According to r²SCAN+rVV10, monoclinic Cs₂Sc₂TiSe₆ [C2/m] has an effective hole mass parallel to a of 0.33 m0, a hole effective mass along the b axis of 0.33 m0 and an out-of-plane hole effective mass (⊥ ab) of 26 m0.
According to r²SCAN+rVV10, cubic CsAuCl₃ has a per-atom electron population of the occupied Cs(5p) states of 6.0, a DOS-weighted average of E − EF over occupied Cs 5p states of -7.33 eV, a per-atom electron population of the occupied Au(5d) states of 9.4, a DOS-weighted average of E − EF over occupied Au 5d states of -3.63 eV, a per-atom electron population of the occupied Cl(3p) states of 5.5 and a DOS-weighted average of E − EF over occupied Cl 3p states of -3.07 eV.